DFT results

Crystal & Symmetry & System & Functional & Remark & Ionization potential (IP) [eV] \\
\hline
CsClF6 & R-3m & (11-20) surface, 14.3 Å film & SG4 & - & 7.6 \\
K$_{2}$MoO$_{2}$S$_{2}$ & C2/c & (001) slab, 4.1 Å thick & r²SCAN & - & 5.9 \\
MgPb$_{2}$Se$_{3}$ & P$\bar{3}$m1 & (10$\bar{1}$0) slab, 10.8 Å thick & HSE12 & - & 4.9 \\
Ga3AlSeTe5 & Cm & (010) surface, 8.3 Å film & r2SCAN+rVV10 & - & 5.6 \\
MgCd3SeTe3 & P3m1 & (11-20) surface, 9.0 Å film & PBEsol & - & 5.6 \\
CaMg2S3 & Immm & (010) surface, 10.8 Å film & HISS & - & 6.2 \\
CdHgSe$_{3}$Zn & Cm & (010) slab, 4.2 Å thick & r²SCAN & - & 5.8 \\
AsGa$_{3}$NP & Imm2 & (100) slab, 3.7 Å thick & MGGAC & - & 5.3 \\
CdSe$_{3}$Zn$_{2}$ & P31m & (10$\bar{1}$0) slab, 6.1 Å thick & r²SCAN & - & 6.0 \\
Cs2RbMnO4 & Imm2 & (100) surface, 6.3 Å film & PBEsol & - & 2.5 \\
Ga3AlN4 & R3m & (11-20) surface, 4.7 Å film & PBEsol & - & 5.5 \\
scheelite-type O$_{4}$VY & - & (101) slab, 9.1 Å thick & r2SCAN+rVV10 & - & 6.4 \\
CdCl$_{6}$CrTl & P312 & (11$\bar{2}$0) slab, 6.5 Å thick & optB88-vdW & - & 6.6 \\
GePtS & Pca2$_{1}$ & (100) slab, 11.7 Å thick & N12-SX & - & 5.0 \\
Ba$_{2}$HoO$_{6}$Ta & Fm$\bar{3}$m & (110) slab, 11.9 Å thick & PBEsol & doubtful: the run may have ended in a false, metastable or unconverged electronic or spin state & 4.2 \\
NaBa2RuO6 & Fm-3m & (110) surface, 5.8 Å film & HISS & - & 6.2 \\
FOPu & P4/nmm & (100) slab, 3.9 Å thick & PBEsol & - & 2.7 \\
FrGaS$_{2}$ & C2/c & (001) slab, 5.4 Å thick & r²SCAN & - & 5.0 \\
N$_{2}$O$_{6}$Pd & P2$_{1}$/c & ultrathin sheet, 1-layer-thick film & LDA & - & 7.3 \\
B$_{4}$CO$_{4}$ & I$\bar{4}$ & (110) slab, 4.0 Å thick & MVS & - & 8.0 \\
BiFO$_{2}$Pb & P2$_{1}$/m & (100) slab, 12.3 Å thick & r2SCAN+rVV10 & - & 5.6 \\
Ba$_{3}$Bi$_{4}$Sc$_{2}$ & C2/m & (110) slab, 13.8 Å thick & HSE06 & - & 3.6 \\
AsGaInSb & P222$_{1}$ & (110) slab, 13.0 Å thick & r2SCAN+rVV10+SOC & - & 4.8 \\
O$_{4}$TiW & - & (110)-oriented film, ~7 Å thick ({100} of the parent tetragonal lattice), outermost O replaced by Se & PBEsol & - & 5.2 \\
Ba$_{2}$Se$_{3}$ & I4$_{1}$md & (110) slab, 8.6 Å thick & rev-vdW-DF2 & - & 4.7 \\
ordered SnS$_{0.5}$Se$_{1.5}$ & P2/m & ultrathin sheet, 1-layer-thick film & LDA & doubtful & 6.3 \\
NaLuPo2 & R-3m & (11-20) surface, 8.8 Å film & HSE06 & - & 5.0 \\
F$_{6}$FeMgSn & C2 & (100) slab, 5.3 Å thick & HSE06 & - & 6.0 \\
YAgSe2 & P-421m & (100) surface, 9.9 Å film & r²SCAN & - & 6.2 \\
AlIn$_{4}$P$_{4}$Sb & I$\bar{4}$m2 & (100) slab, 8.4 Å thick & HSE06 & - & 5.0 \\
Al$_{2}$Ga$_{3}$InN$_{6}$ & C2 & (100) slab, 9.6 Å thick & r2SCAN+D3(BJ) & - & 5.9 \\
CdO & - & (101) film, about 10 Å thick, with Mg for the outermost Cd & HISS & - & 6.8 \\